Simulation summary

| Formula | Symmetry | System | Method | Remark | Result |
|---|---|---|---|---|---|
| Ta3Pd2 | I4/mmm | -2% biaxial strain in the (001) plane | PBEsol+DMFT | - | largest lasting moment of a d shell in the paramagnet 0.013 μB; largest instantaneous moment of a d shell 0.803 μB; mass enhancement of the quasiparticles 1.007 |
| Mo2Au | Fmmm | - | PBEsol+DMFT | - | largest lasting moment of a d shell in the paramagnet 0.107 μB; largest instantaneous moment of a d shell 1.762 μB; mass enhancement of the quasiparticles 1.108 |
| CoTa$_{8}$Si$_{3}$ | P422 | - | PBEsol+DMFT | - | largest lasting moment of a d shell in the paramagnet 0.175 μB; largest instantaneous moment of a d shell 1.470 μB; mass enhancement of the quasiparticles 1.049 |
| Mo$_{3}$S$_{3}$SeTe$_{2}$ | Cm | - | PBEsol+DMFT | - | largest lasting moment of a d shell in the paramagnet 0.031 μB; largest instantaneous moment of a d shell 1.751 μB |
| CoFeCrSi | F-43m | - | PBEsol+DMFT | - | largest lasting moment of a d shell in the paramagnet 1.892 μB; largest instantaneous moment of a d shell 2.591 μB |
| Pd$_{2}$Si$_{3}$ | P6$_{3}$/mmc | +2.4% [0001] uniaxial strain | PBEsol+DMFT | - | largest lasting moment of a d shell in the paramagnet 0.000 μB; largest instantaneous moment of a d shell 0.782 μB; mass enhancement of the quasiparticles 1.009 |
| ZrCo2P2 | P-3m1 | at 1.5 GPa | PBEsol+DMFT | - | largest lasting moment of a d shell in the paramagnet 0.152 μB; largest instantaneous moment of a d shell 1.381 μB; mass enhancement of the quasiparticles 1.225 |
| Ir$_{2}$NbTiCa | I-4m2 | - | PBEsol+DMFT | - | largest lasting moment of a d shell in the paramagnet 0.121 μB; largest instantaneous moment of a d shell 1.743 μB; mass enhancement of the quasiparticles 1.093 |
| InV$_{3}$ | Pm-3n | P = 6 GPa | PBEsol+DMFT | - | largest lasting moment of a d shell in the paramagnet 0.567 μB; largest instantaneous moment of a d shell 1.998 μB; mass enhancement of the quasiparticles 1.534 |
| Ti$_{2}$CuSbP$_{2}$ | Pmm2 | - | PBEsol+DMFT | - | largest lasting moment of a d shell in the paramagnet 0.218 μB; largest instantaneous moment of a d shell 1.642 μB; mass enhancement of the quasiparticles 1.157 |
| SnRuMg | Pmmm | - | PBEsol+DMFT | - | largest lasting moment of a d shell in the paramagnet 0.057 μB; largest instantaneous moment of a d shell 1.356 μB; mass enhancement of the quasiparticles 1.119 |
| TiHf$_{2}$N$_{2}$ | R-3m | sheared by +1.12% between the [0001] and [1-100] axes | PBEsol+DMFT | - | largest lasting moment of a d shell in the paramagnet 0.036 μB; largest instantaneous moment of a d shell 1.406 μB; mass enhancement of the quasiparticles 1.053 |
| NaFeSe2 | I-4m2 | - | PBEsol+DMFT | not the ground state | largest lasting moment of a d shell in the paramagnet 1.889 μB; largest instantaneous moment of a d shell 2.444 μB; mass enhancement of the quasiparticles 3.455 |
| AlCo$_{4}$Nb | F-43m | - | PBEsol+DMFT | - | largest lasting moment of a d shell in the paramagnet 0.239 μB; largest instantaneous moment of a d shell 1.742 μB; mass enhancement of the quasiparticles 1.453 |
| FeNi2Te4 | C2/m | at 10 GPa | PBEsol+DMFT | - | largest lasting moment of a d shell in the paramagnet 0.381 μB; largest instantaneous moment of a d shell 1.667 μB; mass enhancement of the quasiparticles 1.327 |
| FeF$_{4}$ | Cmmm | - | PBEsol+DMFT | not the ground state | largest lasting moment of a d shell in the paramagnet 3.882 μB; largest instantaneous moment of a d shell 3.980 μB |
| TiMnCoGe | F-43m | - | PBEsol+DMFT | - | largest lasting moment of a d shell in the paramagnet 0.099 μB; largest instantaneous moment of a d shell 1.783 μB |
| AlFeLa$_{2}$O$_{6}$ | I4/m | +3% biaxial strain parallel to (001), zero out-of-plane strain | PBEsol+DMFT | not the ground state | largest lasting moment of a d shell in the paramagnet 4.703 μB; largest instantaneous moment of a d shell 4.730 μB |
| Ni$_{2}$Cu$_{2}$Ti | I4/mmm | - | PBEsol+DMFT | - | largest lasting moment of a d shell in the paramagnet 0.279 μB; largest instantaneous moment of a d shell 1.649 μB; mass enhancement of the quasiparticles 1.496 |
| RhHf | P2$_{1}$/m | - | PBEsol+DMFT | - | largest lasting moment of a d shell in the paramagnet 0.039 μB; largest instantaneous moment of a d shell 1.212 μB; mass enhancement of the quasiparticles 1.026 |
| MgLuNi2P2 | P-3m1 | - | PBEsol+DMFT | - | largest lasting moment of a d shell in the paramagnet 0.042 μB; largest instantaneous moment of a d shell 0.938 μB; mass enhancement of the quasiparticles 1.165 |
| AlTi$_{2}$Si | P4/mmm | - | PBEsol+DMFT | - | largest lasting moment of a d shell in the paramagnet 0.156 μB; largest instantaneous moment of a d shell 1.636 μB; mass enhancement of the quasiparticles 1.194 |
| L12 Pd3Sn | Pm-3m | +1.5% biaxial strain in the (111) plane, other dimensions held | PBEsol+DMFT | - | largest lasting moment of a d shell in the paramagnet 0.000 μB; largest instantaneous moment of a d shell 0.673 μB; mass enhancement of the quasiparticles 1.029 |
| CrSi$_{2}$ | Fddd | - | PBEsol+DMFT | - | largest lasting moment of a d shell in the paramagnet 0.028 μB; largest instantaneous moment of a d shell 1.818 μB |
| AlRu$_{2}$ | P-3m1 | at the lattice parameters of Cu$_{2}$Al | PBEsol+DMFT | - | largest lasting moment of a d shell in the paramagnet 0.959 μB; largest instantaneous moment of a d shell 1.779 μB |
| Ag$_{5}$Co | Cmmm | - | PBEsol+DMFT | not the ground state | largest lasting moment of a d shell in the paramagnet 1.880 μB; largest instantaneous moment of a d shell 1.954 μB |
| ScPtNiCu | Pmmm | - | PBEsol+DMFT | - | largest lasting moment of a d shell in the paramagnet 0.028 μB; largest instantaneous moment of a d shell 0.985 μB; mass enhancement of the quasiparticles 1.102 |
| NbBSe | R-3m | +1.5% [1-100] uniaxial strain | PBEsol+DMFT | - | largest lasting moment of a d shell in the paramagnet 0.053 μB; largest instantaneous moment of a d shell 1.681 μB; mass enhancement of the quasiparticles 1.056 |
| Ga$_{2}$NiRh$_{3}$ | Cmmm | - | PBEsol+DMFT | - | largest lasting moment of a d shell in the paramagnet 0.579 μB; largest instantaneous moment of a d shell 1.201 μB; mass enhancement of the quasiparticles 1.853 |
| V$_{2}$LaSi$_{2}$C | P4/mmm | at the lattice parameters of LaMo$_{2}$Si$_{2}$C | PBEsol+DMFT | - | largest lasting moment of a d shell in the paramagnet 0.488 μB; largest instantaneous moment of a d shell 1.876 μB; mass enhancement of the quasiparticles 1.509 |
| Rh$_{2}$LiGe | Immm | - | PBEsol+DMFT | - | largest lasting moment of a d shell in the paramagnet 0.050 μB; largest instantaneous moment of a d shell 1.143 μB; mass enhancement of the quasiparticles 1.109 |
| Pt$_{3}$Co | I4/mmm | - | PBEsol+DMFT | - | largest lasting moment of a d shell in the paramagnet 1.655 μB; largest instantaneous moment of a d shell 1.929 μB; mass enhancement of the quasiparticles 3.166 |